r2SCAN on HSE06 geometries predicts that a beryllium-vacancy complex (Be_C–V_C) in C (space group Fd-3m, No. 227) (charge -3, spin 1/2, about Cs symmetry, nucleus: C with 4 C at 1.54 to 1.55 Å, 2.47 Å from the atom with the most spin, mean of 4 alike) (remark: in a test radical the isotropic part was over 25% off the all-electron value) has a ¹³C Fermi contact term a of 19.4 MHz and a ¹³C anisotropic hyperfine parameter b (A∥ = a + 2b) of 2.62 MHz.

HSE06 hybrid DFT predicts that the carbon-carbon pair (C_Si–C_i) in 4H-CSi (4H polytype, charge +1, spin 1/2, on the quasi-cubic site of Si, about Cs symmetry, nucleus: C with 3 C at 1.40 to 1.52 Å, part of the defect and with the most spin) has a ¹³C Fermi contact term a of 110 MHz, a ¹³C anisotropic hyperfine parameter b (A∥ = a + 2b) of 64.0 MHz, a N↑ − N↓ in the atom's Voronoi cell of 0.594 electrons, a s contribution to the site's PAW-sphere spin magnetisation of 0.027 electrons and a Np↑ − Np↓ in the atom's PAW sphere of 0.347 electrons.